amorphous In-Ga oxide (In:Ga = 3:1), O atom (bonded to 3 In; 3.29 Å from the defect) at an O vacancy (charge 0; the missing O was bonded to 3 In and 1 Ga; nearest metals Ga at 1.6 Å, In at 1.9 Å, In at 2.4 Å, In at 2.5 Å and In at 3.7 Å) by r2SCAN (remark: such values missed their lab check; a learned potential made the glass) → ¹⁷O NMR quadrupolar coupling parameter C_Q 2.66 MHz, asymmetry η_Q of the quadrupole coupling tensor 0.51
single Ir adatom on Rh(111) with both in-plane lattice constants reduced by 3% by PBEsol (remark: functionals disagree on its spin) → distance to the closest Rh atom at the energetically most favorable site 2.43 Å, z_ad − z_top(clean) at the lowest-energy site 1.96 Å, Bader charge at the lowest-energy site -0.10 e, size of the adatom's Hirshfeld spin moment at its lowest-energy binding site 0.00 μB, hcp versus fcc hollow energy difference, hcp minus fcc 0.072 eV